Computed values

Within MACE-MPA-0 (machine-learned potential), VTiGe in P-62m, no. 189 is found to have a G_VRH of 68.96 GPa, a VRH-averaged elastic modulus E of 180.3 GPa, an elastic constant C11 of 232.3 GPa, an elastic constant C12 of 122.0 GPa, an elastic constant C13 of 116.9 GPa and an elastic constant C33 of 226.3 GPa.